monoclinic Ga2O3, Be substituting for Ga adjacent to an O-site vacancy, Ga site with 4 O neighbours at a mean 1.84 Å and O site with 3 Ga neighbours at a mean 1.91 Å, magnetic moment 1 μ_B at q = 0 and 0 μ_B at q = -1, metastable configuration at q = -1 by r2SCAN + one-dimensional multiphonon theory with HSE06 coupling (remark: one charge is never the lowest (negative U); the host also self-traps holes; from an extrapolated curve; other routes probably dominate; such values missed their lab check badly, and real capture can be far faster) => σ_p(T = 300 K) for direct multiphonon capture of a hole at a defect of charge -1 2.6e-17 cm²
solid Ni(C9H21Si2)2 (C9H21Si2 has SMILES C[Si](C)(C)C=C[CH-][Si](C)(C)C), molecular crystal, space group P-1 by rev-vdW-DF2 => mass per unit volume 1.132 g/cc, lowest non-acoustic phonon frequency at the Gamma point 20 cm-1
indium gallium oxide (amorphous, 1 In per 1 Ga), In atom (bonded to 7 O; to 6 O without the defect; 3.56 Å from the defect) at an O vacancy with one H 3.2 Å away (charge -1; as H on metal; the missing O was bonded to 3 In and 1 Ga; the metals nearest to the vacant site are Ga at 1.7 Å, In at 1.8 Å, In at 2.5 Å, Ga at 3.6 Å and Ga at 3.7 Å) by LAK on r2SCAN geometries (remark: such values missed their lab check, which had only other elements; a learned potential made the glass; metals trap two of the electrons, and in HSE06 such forms are almost never as stable as charge +1) => nuclear quadrupole interaction constant C_Q(¹¹⁵In) 219 MHz
F at the Σ3 (111)[1-10] symmetric tilt grain boundary (coherent twin) in fcc Al, 1.21 solute atoms per nm² by GGA-PBEsol (remark: the same calculation in r2SCAN missed its lab check; the solute's site lies off the boundary plane) => segregation energy at the most favorable segregation site, referenced to the lowest-energy bulk Al site (negative means segregation is favorable) -0.04 eV
ordered Mg0.25Zn0.75Se [P-43m, cubic], Cd substituting for Mg, alloy with an ordered atomic arrangement by DD-RSH-CAM => sole stable charge state 0.00 e
Al3Cu2 [P-3m1, trigonal], freestanding 2.91 nm (10-10) film, 25-layer slab, Al-terminated on both sides by PBEsol on rescaled r2SCAN geometries => DOS at E_F 0.281 states/(eV atom)
amorphous In-Ga-Zn oxide (In:Ga:Zn = 2:1:3), O atom (bonded to 1 In and 3 Zn at 1.92 to 2.37 Å), defect-free, quenched sample 7 by r2SCAN with semicore states (remark: such values missed their lab check; a learned potential made the glass) => C_Q(¹⁷O) 3.72 MHz
vacuum-separated ZrO2 (101) slab containing 6 cation planes and constructed from the tetragonal structure (space group P42/nmc), indexed on a 3.6 × 3.6 × 5.2 Å cell, clean surfaces, 1 Sn substituting for Zr per 45 Å² cell, dopants in the surface cation layer by LDA on r2SCAN+rVV10 geometries (remark: the same calculation in r2SCAN+rVV10 missed its lab check) => segregation energy from the film's middle (negative if favorable) -0.179 eV per Sn